Computed values

Calculations on CdP₂H [P2₁/c, monoclinic] with DFT-r2SCAN yield a formation enthalpy of -0.11 eV per atom.
Calculations on CuLi [P4/nmm, tetragonal] with r2SCAN+rVV10 yield a formation enthalpy of 0.05 eV per atom.
With DFT-HSE06, we obtain for YNaO₂ [P6₃/mmc, hexagonal] a formation enthalpy of -2.86 eV per atom.
With r2SCANh, we obtain for Ba3WO6 [P21/c] a formation enthalpy of -2.90 eV per atom.
With DFT-r2SCAN, we obtain for BeHgS₂ [I-42d, tetragonal] a formation enthalpy of -0.69 eV per atom.
With DFT-r2SCAN, we obtain for RhNi₃ [Pm-3m, cubic] a formation enthalpy of 0.01 eV per atom.
With r2SCAN+rVV10, we obtain for GeSb₂O₆ [P312, trigonal] a formation enthalpy of -1.58 eV per atom.
With r2SCAN+rVV10, we obtain for AgMgPS4 [Pna21] a formation enthalpy of -0.64 eV per atom.
With DFT-r2SCAN, we obtain for RhLiSeS [R3m, rhombohedral] a formation enthalpy of -0.87 eV per atom.
With HSE06+D3, we obtain for HgCd2SeS2 [Cmc21] a formation enthalpy of -0.57 eV per atom.
With DFT-r2SCAN, we obtain for Co₃Bi₃O₁₁ [Pn-3, cubic] a formation enthalpy of -1.18 eV per atom.
Calculations on α-Bi₂Te₃ with DFT-r2SCAN yield a formation enthalpy of -0.27 eV per atom. Measurements on it find a formation enthalpy of -77.4 kJ/mol (298 K).
Calculations on BeAl2SiN4 [I-42m] with r2SCAN+rVV10 yield a formation enthalpy of -1.52 eV per atom.
Calculations on FeAl(AsO4)2 [C2/m] with r2SCAN+U yield a formation enthalpy of -1.89 eV per atom.
With r2SCANh, we obtain for HfSc₁₅Zn₇RbO₃₂ [Cm, monoclinic] a formation enthalpy of -3.21 eV per atom.
With DFT-r2SCAN, we obtain for CuFe₂₃V₈B₃₂ [Pmm2, orthorhombic] (spin polarisation off) a formation enthalpy of -0.27 eV per atom.
Calculations on LiIrAsP [P63mc] with DFT-r2SCAN yield a formation enthalpy of -0.53 eV per atom.
With DFT-HSE06, we obtain for MgK₆Si₈ [Pa-3, cubic] a formation enthalpy of -0.03 eV per atom.
With DFT-r2SCAN, we obtain for Cd₂Sr₂P₂Se [R-3m, rhombohedral] a formation enthalpy of -1.22 eV per atom.
Calculations on Ni24OsSi7 [Pm-3m] with DFT-r2SCAN yield a formation enthalpy of -0.34 eV per atom.
With r2SCAN+rVV10, we obtain for NiMg₄Te₄ [R3m, rhombohedral] a formation enthalpy of -0.70 eV per atom.
Calculations on Mo₃GaTe₃ [P6₃/m, hexagonal] with DFT-r2SCAN yield a formation enthalpy of -0.22 eV per atom.
Calculations on Cs₂Ge₂Se₅ [I-42m, tetragonal] with r2SCAN+rVV10 yield a formation enthalpy of -0.82 eV per atom.
With r2SCAN+rVV10, we obtain for SnCdAg₂Se₂S₂ [Pc, monoclinic] a formation enthalpy of -0.41 eV per atom.
With DFT-r2SCAN, we obtain for BaBe(PO4)F [P21/c] a formation enthalpy of -3.15 eV per atom.
With r2SCAN+rVV10, we obtain for Zn₂Pt₂Cs [I4/mmm, tetragonal] a formation enthalpy of -0.17 eV per atom.
With HSE06+D3, we obtain for ZnAlAsTe [R3m] a formation enthalpy of -0.49 eV per atom.
Calculations on NiPr₃Cl₃ [I4₁32, cubic] with r2SCAN+rVV10 yield a formation enthalpy of -1.69 eV per atom.
Calculations on AlAgSrGe₂ [I-4m2, tetragonal] with DFT-r2SCAN yield a formation enthalpy of -0.36 eV per atom.
Calculations on NiZn₂Mg₅O₈ [P4/mmm, tetragonal] with r2SCAN+U yield a formation enthalpy of -2.47 eV per atom.
With DFT-r2SCAN, we obtain for MnB₃ [R-3m, rhombohedral] a formation enthalpy of -0.04 eV per atom.
With DFT-r2SCAN, we obtain for Ni₂Zr₃Lu₃ [Amm2, orthorhombic] a formation enthalpy of -0.18 eV per atom.